Calculations on P63mc AlN(10-10) with a Fd-3m NdMg2(100) overlayer, fit 3 with r2SCAN+rVV10 with HSE06 band edges (remark: this method failed a lab check: a barrier's change between two metals on one substrate; 4f levels left out) yield an n-type barrier height of 2.73 eV and a p-type barrier height of 2.91 eV.

Calculations on WGe2 on Si(111) with r2SCAN with HSE06 band edges yield an n-type barrier height of 0.677 eV and a p-type barrier height of 0.442 eV.

With r2SCAN+rVV10 with HSE06 band edges, we obtain for Pt(100)/1L PtTe2 (remark: the sheet didn't stay whole; this method failed a lab check: a barrier's change between two contacts, against spectra) an n-type barrier height of 1.00 eV and a p-type barrier height of -0.351 eV.

With r2SCAN with HSE06 band edges, we obtain for K/AlP(110) (remark: this method failed a lab check: a barrier's change between two contacts on one III–V crystal; this method failed a lab check: a barrier's change between two nitrides or other such compounds on Si or Ge) an n-type barrier height of 0.406 eV and a p-type barrier height of 1.85 eV.